Computed values

[GGA-PBE] In₂PSb (space group P4̄m2): a-axis lattice constant = 4.450 Å, unit-cell parameter c = 6.308 Å, mass density = 5.083 g/cm^3, ⟨dNN⟩ = 2.685 Å
[PET-MAD-S 1.6 (machine-learned potential)] InTl (space group P4/mmm): V/N = 29 A^3/atom
[MACE-MPA-0 (machine-learned potential)] WHfSe₈ (space group P422) (remark: without LO-TO splitting): top zone-centre optical mode = 198 1/cm
[PET-MAD-S 1.6 (machine-learned potential)] AuSn2 (space group I4/mmm), -2.4% biaxial strain in the (001) plane: E_strained − E_unstrained = 5.451 meV per atom, average in-plane normal stress (+ tensile, − compressive) = -1.549 GPa
[r²SCAN] AlGa₃N₄ (space group Cm): electron effective mass m* = 0.22 m₀
[MACE-MPA-0 (machine-learned potential)] HgPt₃O₆ (space group Cmmm): V/N = 12 A^3/atom
[PET-OMat-S+D3(BJ) (machine-learned potential)] α-lithium aluminate (space group R3̄m), -0.5% axial strain in the [0001] direction: E_strained − E_unstrained = 0.183 meV per atom, applied uniaxial stress (σ > 0 for tension) = -1.432 GPa
[LDA] NbMoCN (space group C2), -1% biaxial strain in the (001) plane: density of states N(E) averaged over approximately EF ± 0.2 eV = 0.172 states/eV per atom
[LDA] Ru₆MgAs₂P₂ (space group Amm2) (remark: doubtful: it includes the strain energy of another functional's geometry): ΔEf = -0.4 eV per atom
[GGA-PBE] β-quartz germanium dioxide: electron effective mass m* = 0.37 m₀
[AM05] Al₃Rh (space group R3̄m): V/N = 15 A^3/atom
[SevenNet-0 (machine-learned potential)] NiMoHf (space group Imma), -1% (001) biaxial strain: V/N = 16 A^3/atom